DFT results

We ran HSE06 hybrid DFT on the Zn–Be complex ($\mathrm{Zn_{Ga}}$–$\mathrm{Be_{Ga}}$) in hexagonal GaN and found that its (-1/-2) level relative to the valence band maximum is 1.05 eV and its (-1/-2) level's depth below the conduction band minimum is 2.15 eV. We ran HSE06 hybrid DFT on a Li-on-Hg substitution ($\mathrm{Li_{Hg}}$) in Cu$_2$HgSiTe$_2$Se$_2$ in C2 and found that its (0/-1) level relative to the valence band maximum is 0.02 eV and its (0/-1) level's depth below the conduction band minimum is 0.82 eV. When the vacancy–C complex ($\mathrm{V_{O}}$–$\mathrm{C_{O}}$) in monoclinic HfO$_2$ in P2$_1$/c is calculated with HSE06 hybrid DFT, the complex binding energy (E$_F$ at midgap, positive = bound) is 1.58 eV, the complex binding energy (E$_F$ at the CBM, positive = bound) is -0.13 eV and the complex binding energy (neutral defects, positive = bound) is 3.82 eV. When the (01-12) surface of Ba2Re6S11 in R-3c (ending in half a plane of S over BaS) is calculated with r2SCAN meta-GGA, the surface energy per unit area is 0.5 J/m2. When the Ca$_2$MgO$_3$ (10$\bar{1}$1) surface in P$\bar{3}$m1 (top layer a half-occupied layer of Ca, then O and Mg, from the bulk band edges) is calculated with HSE06 hybrid DFT, the electron affinity is -1.3 eV. We ran r2SCAN+rVV10 with HSE06 band edges on a Ge vacancy ($\mathrm{V_{Ge}}$) in Cu$_2$ZnGeTe$_4$ in I$\bar{4}$ (at the defect's most favorable μ limit) (remark: further charges may be stable) and found that its formation energy in the -2 charge state with the Fermi level at the valence band maximum is 2.32 eV and its formation energy in the -3 charge state with the Fermi level at the valence band maximum is 3.27 eV. When the Cu$_2$Ga$_2$Se$_3$S (11$\bar{1}$) surface in C2 (top layer GaSe$_2$, then Cu, from the bulk band edges) is calculated with r2SCAN meta-GGA, the electron affinity is 4.4 eV. We ran r2SCAN+rVV10 with HSE06 band edges on an O-on-Se substitution ($\mathrm{O_{Se}}$) in γ-GaSe (Wyckoff position 3a at (0, 0, 0.29), chemical potentials most favourable to the defect) and found that its formation energy in the 0 charge state with the Fermi level at the valence band maximum is 0.92 eV, its formation energy in the -1 charge state with the Fermi level at the valence band maximum is 3.08 eV and its formation energy in the -2 charge state with the Fermi level at the valence band maximum is 4.82 eV.